When the gas-phase reaction Si(SiCl3)(NMe2)3 → Si(NMe2)3 + SiCl3 is calculated with PBE0-D3(BJ), the Si-Si distance to the leaving ligand in the reactant is 2.371 Å, the total WMBO to the leaving ligand is 0.74, the relaxed bond stiffness (inverse compliance) of the bond being cleaved is 153 N/m, the Bader charge of the leaving ligand in the reactant is -0.63 e and the ΔE_elec for dissociation into unrelaxed fragments is 356 kJ mol⁻¹.